First-principles data

Formula & Space group & Functional & Result \\
\hline
CoNi$_{7}$ & Im-3m, cubic & r2SCAN & largest atomic moment 2.10 μB; magnetisation 0.87 T; size of the spin polarisation at Fermi level 68 %; lead of parallel spins over the best other order 57 meV per magnetic atom \\
Ca$_{3}$Sb & Pm-3m, cubic & r2SCAN & density 3.23 g/cm³; energy above competing phases 181 meV/atom; cohesive energy 2.82 eV/atom; states at Fermi level 0.62 per eV per atom \\